Computed values

When trigonal Ga<sub>2</sub>AlIn<sub>9</sub>Te<sub>3</sub>Se<sub>9</sub> (space group P31m, trigonal) is calculated with LDA (remark: doubtful: it includes the strain energy of another functional's geometry), the ΔH<sub>f</sub> is -0.41 eV per atom. When a trigonal Rh<sub>2</sub>Ir(11-20) slab (space group P-3m1, trigonal) (thickness t = 6.8 Å) is calculated with GGA-PBE, the computed band gap is 0.00 eV. We ran GGA-PBE on a monoclinic AuCoSb<sub>4</sub>(110) slab (space group P2/m, monoclinic) (thickness t = 9.5 Å) (remark: doubtful: it includes the strain energy of another functional's geometry) and found that its surface energy γ is 0.61 J/m². When neutral Ag<sub>Cu</sub> in rhombohedral Bi<sub>2</sub>CuAgLi<sub>4</sub> (space group R3m, rhombohedral) (relative to the pure elements, supercell of 32 atoms) is calculated with r²SCAN, the defect formation energy is -0.26 eV. We ran GGA-PBE on a trigonal InGaSb<sub>2</sub>(11-20) slab (space group P3m1, trigonal) (thickness t = 6.6 Å) and found that its valence band maximum below the vacuum level is 4.88 eV. We ran GGA-PBE on a trigonal ZnMgO<sub>2</sub>(11-20) slab (space group P3m1, trigonal) (thickness t = 4.9 Å) and found that its surface energy γ is 1.14 J/m². We ran r2SCAN+rVV10 on a neutral Au vacancy (site 3 of 3) in Au5CuSn6 (space group P-3m1) (36-atom cell, from the pure elements) and found that its defect formation energy is 0.48 eV. When a 2D sheet of hexagonal MoSTe (space group P6<sub>3</sub>mc, hexagonal) (3L) is calculated with PBE+D3(BJ) (remark: doubtful), the vacuum work function is 3.27 eV. When Cs<sub>Rb</sub> in rock salt RbF (space group Fm-3m, cubic) (1 out of 16) is calculated with HSE06+D3(BJ), the computed width of the largest electronic gap close to E<sub>F</sub> is 7.271 eV and the computed energy of the lowest unoccupied state relative to the highest occupied state is 7.271 eV. When undoped RbF (NaCl structure, Fm-3m) is measured, the band gap is 10.3 eV. We ran HSE06@PBE on the (010) surface of LaTaO4 (space group P2/c) (11.3 Å film) and found that its conduction band minimum below the vacuum level is 1.89 eV. When orthorhombic SnSiO<sub>4</sub> (space group C222<sub>1</sub>, orthorhombic) is calculated with r²SCAN, the effective mass of electrons is 0.54 m_0. We ran PBE+D3(BJ) on Si<sub>Ge</sub> in ilmenite-type ZnGeO<sub>3</sub> (1 out of 8) and found that its computed width of the largest electronic gap close to E<sub>F</sub> is 2.530 eV and its computed energy of the lowest unoccupied state relative to the highest occupied state is 2.530 eV. When a 2D sheet of Janus PtSSe (2L) is calculated with LDA (remark: doubtful), the conduction band minimum below the vacuum level is 4.55 eV. We ran GGA-PBEsol on an Au(111) slab (thickness t = 21.2 Å) and found that its surface energy γ is 0.99 J/m². Measurements on Au (Fm-3m) find a mean surface energy of 1.41 J/m² (at melting point, in vacuum, zero creep). We ran GGA-PBE on the (11-20) surface of InGaAlN3 (space group P3m1) (6.6 Å film) and found that its computed band gap is 1.09 eV. We ran GGA-PBE on a neutral N interstitial in B2 PdAl (space group Pm-3m) (32-atom cell) and found that its N(E) within ~0.4 eV of E<sub>F</sub> is 0.329 states/eV per atom. When tetragonal SnCe<sub>2</sub>SiO<sub>8</sub> (space group I-4m2, tetragonal) is calculated with GGA-PBE, the computed width of the largest electronic gap close to E<sub>F</sub> is 1.365 eV and the computed energy of the lowest unoccupied state relative to the highest occupied state is 1.365 eV. When orthorhombic Ge<sub>2</sub>SSe (space group Pmc2<sub>1</sub>, orthorhombic) is calculated with optB88-vdW (remark: doubtful: it includes the strain energy of another functional's geometry), the ΔH<sub>f</sub> is -0.34 eV per atom. When a tetragonal TiSnPb<sub>2</sub>O<sub>6</sub>(100) slab (space group I4/m, tetragonal) (thickness t = 8.5 Å) is calculated with GGA-PBEsol, the valence band maximum below the vacuum level is 5.85 eV. When Mg2ZnO3 (space group Immm) is calculated with GGA-PBE, the computed band gap is 2.71 eV. When a monoclinic AlGa<sub>3</sub>PAs<sub>3</sub>(010) slab (space group Cm, monoclinic) (thickness t = 9.9 Å) is calculated with r²SCAN, the surface energy γ is 0.79 J/m². When an orthorhombic PbMg(001) slab (space group Pmma, orthorhombic) (thickness t = 5.3 Å) is calculated with GGA-PBE, the N(E) within ~0.2 eV of E<sub>F</sub> is 0.499 states/eV per atom. We ran HSE06@PBE on a 2D sheet of α-MgCl<sub>2</sub> (space group R-3m, rhombohedral) (4L) and found that its valence band maximum below the vacuum level is 9.04 eV. When ordered GaTe0.25Se0.25S0.5 (space group P3m1) is calculated with PBE+D3(BJ), the a-axis length is 3.777 Å and the unit-cell parameter c is 15.94 Å. When neutral Ni<sub>Si</sub> in tetragonal NiCoSi<sub>4</sub> (space group P4/mmm, tetragonal) (relative to the pure elements, supercell of 24 atoms) is calculated with GGA-PBE (remark: doubtful: it includes the strain energy of another functional's geometry), the defect formation energy is 0.88 eV. We ran GGA-PBEsol on Ga<sub>Al</sub> in tetragonal Al<sub>2</sub>CuRu (space group P4/mmm, tetragonal) (1 out of 16) and found that its a-axis length is 3.042 Å, its unit-cell parameter c is 5.642 Å, its mean dopant-site bond length (CN = 14) is 2.748 Å and its ΔV/V (per-atom volumes) is 0.058 %. When a rhombohedral BiTlSeTe(11-20) slab (space group R3m, rhombohedral) (thickness t = 4.4 Å) is calculated with GGA-PBEsol, the computed smallest direct gap is 1.290 eV. When a 2D sheet of rhombohedral MoS<sub>2</sub> (3L) is calculated with HSE06@PBE (remark: doubtful: the step to a band edge, which was taken from another method's bands, may not hold here), the computed band gap is 1.51 eV. We ran GGA-PBE on trigonal AlInYN<sub>3</sub> (space group P3m1, trigonal) and found that its a-axis length is 3.264 Å and its unit-cell parameter c is 7.866 Å. We ran HSE06 on neutral Bi<sub>Sc</sub> in orthorhombic BiScO<sub>2</sub>Te (space group Fmm2, orthorhombic) ((110) biaxial strain ε = -2% (indexed on the ordered crystal's axes), 25 atoms per cell) and found that its computed width of the largest electronic gap close to E<sub>F</sub> is 1.276 eV and its computed energy of the lowest unoccupied state relative to the highest occupied state is 1.276 eV. When Al<sub>Si</sub> in rhombohedral NbSiC<sub>2</sub> (space group R3m, rhombohedral) (with 14.3% aluminum) is calculated with BLYP, the N(E) within ~0.4 eV of E<sub>F</sub> is 0.388 states/eV per atom. When a (0001)-cut slab of Y (~11 Å thick, outermost Y replaced by Zr) is calculated with GGA-PBEsol, the N(E) within ~0.2 eV of E<sub>F</sub> is 1.994 states/eV per atom.